## α-alumina, point defect Mg_Al, charge 0, spin 1/2, about C1 symmetry, nucleus: Mg with 6 O at 1.90 to 2.34 Å, part of the defect, 2.34 Å from the atom with the most spin
PBEsol on HSE06 geometries results
magnesium-25 quadrupole coupling constant eQV_zz/h: 7.30 MHz
Voronoi spin population of the atom: 0.003 electrons

## magnesium oxide (MgO), point defect B_Mg, charge 0, spin 1/2, about C3v symmetry, nucleus: Mg with 6 O at 2.05 to 2.38 Å, 3.89 Å from the atom with the most spin, mean of 3 alike
PBEsol on HSE06 geometries results
magnesium-25 quadrupole coupling constant eQV_zz/h: 7.66 MHz
Voronoi spin population of the atom: 0.009 electrons

## beta-silicon nitride, V_N-Mg_Si complex, charge 0, spin 1/2, on the N site with 3 Si at a mean 1.73 Å, about Cs symmetry, nucleus: Mg with 3 N at 1.93 to 1.94 Å, part of the defect, 3.2 Å from the atom with the most spin
DD-PBE0 on HSE06 geometries results
remark: this charge is never the stable one
magnesium-25 quadrupole coupling constant eQV_zz/h: 22.8 MHz
Voronoi spin population of the atom: 0.120 electrons

## gallium nitride (GaN), point defect Mg_Ga, charge 0, spin 1/2, about C1 symmetry, nucleus: Mg with 4 N at 2.03 to 2.05 Å, part of the defect, 2.05 Å from the atom with the most spin
DD-PBE0 on HSE06 geometries results
remark: may not be the lowest state of this charge; the cell is far too small for this state
magnesium-25 quadrupole coupling constant eQV_zz/h: -1.26 MHz
Voronoi spin population of the atom: 0.001 electrons